Simulation summary

| Compound | Symmetry | Theory | Result |
|---|---|---|---|
| Zn6ZrSc5 | Cmmm, #65 | DFT-r2SCAN | mean Bader charge (Sc) 1.44 e; mean Bader charge (Zr) 1.07 e; mean Bader charge (Zn) -1.38 e |
| TcK2Br5Cl | I4mm, #107 | r2SCAN+rVV10 | energy of formation -1.34 eV/atom |
| Pu2Li6O7 | P-1, #2 | r2SCAN+U | energy above hull 48 meV/atom; density 5.82 g/cm³ |
| Ca4Cu2Zn3 | C2/m | DFT-r2SCAN | energy of formation -0.17 eV/atom |